Computed values

crystal  case  theory  work function [eV]
CsCl-type RhAl  (110) face, 10.6 Å thick layer  PBEsol  4.96